Simulation summary

Q: What does HSE06 on r2SCAN geometries give for a Ga atom (bonded to 4 O; 3.66 Å from the defect) at an O vacancy (charge 0; the missing O was bonded to 2 In and 1 Ga; nearest metals In at 1.4 Å, Ga at 1.7 Å, In at 2.2 Å, Ga at 3.7 Å and Ga at 3.7 Å) in amorphous InGaZnO4 (remark: such values missed their lab check; a learned potential made the glass)?
A: The ⁷¹Ga quadrupolar coupling constant C_Q is 10.7 MHz.

Q: What does r2SCAN+rVV10 give for the etch step (*O)Si(CH3)3 + HI(g) → (*O)SiI(CH3)2 + CH4(g) (HI replacing CH3) on α-cristobalite SiO2(101) surface with 2.4 trimethylsiloxy groups/nm² and 2.4 OH/nm² (1.63 nm^2 surface supercell)?
A: The r(Si-I) at the TS, bond formed is 3.30 angstrom, the r(C-H) at the TS, bond formed is 1.16 angstrom, the iodine-hydrogen distance in the transition-state geometry, for the bond that breaks is 2.42 angstrom, the silicon-carbon distance in the transition-state geometry, for the bond that breaks is 2.35 angstrom and the lower bound on the barrier's imaginary frequency along the reaction coordinate at the transition state is 89 cm-1.